{"compound": "N(CH3)2 adsorbed on Si-terminated NbSi2(10-12) precovered with 13.7 Si per nm²", "system": "1.53 nm² cell", "method": "rev-vdW-DF2", "remark": "the surface itself rearranges; the layer rearranges into a higher form than its reference, and a lower one may exist; the layer has a lower arrangement that the search missed", "shortest bond from adsorbate N to surface Si [Å]": 1.74, "longest C-H bond length within the adsorbate [Å]": 1.11, "C-N bond length within the adsorbate [Å]": 1.46}
{"compound": "SiMe2(NMe2)2 adsorbed on α-cristobalite SiO2(101) with 4.9 F per nm²", "system": "adsorbed as the whole molecule, 0.61 per square nanometre", "method": "r2SCAN+rVV10", "shortest bond from adsorbate N to surface Si [Å]": 2.04, "largest change in Si-N bond length on adsorption [Å]": 0.149, "largest change in C-N bond length on adsorption [Å]": 0.047, "largest change in Si-C bond length on adsorption [Å]": -0.017}
{"compound": "SiH3N(CH3)2(ads) on (Co,Si)-terminated CoSi(100) with CO(ads) already present at 3.4 nm⁻²", "system": "in-plane cell area 1.17 nm²", "method": "rev-vdW-DF2", "remark": "an adsorbed state may be short-lived; it may split as it lands", "shortest bond from adsorbate N to surface Si [Å]": 1.99, "shortest bond from adsorbate Si to surface Co [Å]": 2.22, "shortest bond from adsorbate Si to surface Si [Å]": 2.86, "shortest bond from adsorbate H to surface Co [Å]": 1.50, "longest C-N bond length within the adsorbate [Å]": 1.49, "N-Si bond length within the adsorbate [Å]": 1.88}